First-principles data

According to hybrid DFT (HSE06), Pb substituting for Ga in SC16 GaAs [Pa-3] (1 in 16) (remark: doubtful: it includes the strain energy of another functional's geometry) has a substitutional energy of 1.4 eV. According to DFT (PBEsol), substitutional Ga on the Sn site (Ga_Sn) (site 2 of 2) in MgSn3 [I4/mmm] (on 1 of 24 sublattice sites) has a substitutional energy of 0.0 eV. At the DFT (r2SCAN) level, substitutional Ga on the Si site (Ga_Si) in Fe5B2Si [Fmmm] (on 1 of 4 sublattice sites) (remark: doubtful: it includes the strain energy of another functional's geometry) shows a substitutional energy of 0.9 eV. At the r2SCAN+rVV10 level, I substituting for S in GeS2 [P42/nmc] (1 in 16) shows a substitutional energy of 1.5 eV.